Calculated properties

Nb4BSi [P4/mcc]; DFT-PBEsol; calculated band-gap energy: 0.00 eV
GdPd₂Si₃ [No. 191]; DFT-r2SCAN; longitudinal wave speed cL in a polycrystal: 4.928 km/s; polycrystalline shear wave velocity: 2.211 km/s; θD from elastic constants: 292.4 K